DFT results

* monoclinic Ag2Te2Se in C2/m, monoclinic, -4.5% equibiaxial strain in (001), other strain components zero: LAK density of states N(E) averaged over approximately EF ± 0.2 eV 0.429 states/eV per atom
* SnSe3 in P4/nmm: r²SCAN density of states N(E) averaged over approximately EF ± 0.2 eV 0.286 states/eV per atom, shear modulus (VRH average) 17.26 GPa, isotropic Young's modulus in the Voigt–Reuss–Hill (VRH) scheme 44.94 GPa, elastic stiffness constant C11 126.2 GPa, elastic stiffness constant C12 68.09 GPa, elastic stiffness constant C13 12.43 GPa
* tetragonal GaInCo2Ir2Hf2 in P-4m2, tetragonal: PBEsol density of states N(E) averaged over approximately EF ± 0.2 eV 0.591 states/eV per atom
* trigonal Al2Fe3Ge in P-3m1, trigonal: LDA density of states N(E) averaged over approximately EF ± 0.2 eV 0.955 states/eV per atom, electron spin polarization in an energy window around EF -27.16 %, shear modulus (VRH average) 124.8 GPa, isotropic Young's modulus in the Voigt–Reuss–Hill (VRH) scheme 314.2 GPa, elastic stiffness constant C11 403.8 GPa, elastic stiffness constant C12 137.6 GPa
* CaCuTe2 in P4/mmm: WC density of states N(E) averaged over approximately EF ± 0.2 eV 0.568 states/eV per atom, Fermi velocity averaged over the Fermi surface 4.696 10⁵ m/s
* orthorhombic Ti2W3Ta3 in Immm, orthorhombic, under 12 GPa: PBEsol density of states N(E) averaged over approximately EF ± 0.2 eV 1.030 states/eV per atom
* monoclinic PdLa4PS2 in P2/m, monoclinic: LDA density of states N(E) averaged over approximately EF ± 0.2 eV 0.612 states/eV per atom
* monoclinic MoTaY2CSi2 in Cm, monoclinic, in the Y2CrMoCSi2 lattice: r²SCAN density of states N(E) averaged over approximately EF ± 0.2 eV 0.362 states/eV per atom
* monoclinic TaHfSeTe3 in Pm, monoclinic, biaxially strained by -1% in the (001) plane: N12 density of states N(E) averaged over approximately EF ± 0.2 eV 0.470 states/eV per atom
* tetragonal LiPt8 in I4/mmm, tetragonal: r²SCAN density of states N(E) averaged over approximately EF ± 0.2 eV 0.895 states/eV per atom, shear modulus (VRH average) 93.31 GPa, isotropic Young's modulus in the Voigt–Reuss–Hill (VRH) scheme 248.1 GPa, elastic stiffness constant C11 379.6 GPa, elastic stiffness constant C12 150.3 GPa, elastic stiffness constant C13 197.6 GPa
* γ-titanium aluminide, uniaxial strain ε = +1% along [001]: LDA (VWN) density of states N(E) averaged over approximately EF ± 0.2 eV 0.942 states/eV per atom, Fermi velocity averaged over the Fermi surface 3.601 10⁵ m/s
* cubic FeRuBa2S6 in Fm-3m, cubic: PBEsol density of states N(E) averaged over approximately EF ± 0.2 eV 0.936 states/eV per atom, electron spin polarization in an energy window around EF -9.23 %, largest local spin magnetic moment μ_spin 2.824 μ_B
* tetragonal In2AuSrGe in I4mm, tetragonal: r²SCAN density of states N(E) averaged over approximately EF ± 0.2 eV 0.234 states/eV per atom
* tetragonal Al4Co5Ta in P4/mmm, tetragonal, under 3 GPa: r²SCAN density of states N(E) averaged over approximately EF ± 0.2 eV 0.338 states/eV per atom
* tetragonal AlPd7 in I4/mmm, tetragonal, +1.6% equibiaxial strain in (001), other strain components zero: SCAN+rVV10 density of states N(E) averaged over approximately EF ± 0.2 eV 1.101 states/eV per atom
* hexagonal TaP2 (tantalum diphosphide) in P6/mmm, hexagonal: SCAN density of states N(E) averaged over approximately EF ± 0.2 eV 0.590 states/eV per atom, Fermi velocity averaged over the Fermi surface 7.442 10⁵ m/s